We ran RPBE//rev-vdW-DF2 on NHN* → N2* + H* on Ru(10-15) (remark: not checked against measurements) and found that its ΔE of reaction with adsorbates at infinite separation is -0.26 eV.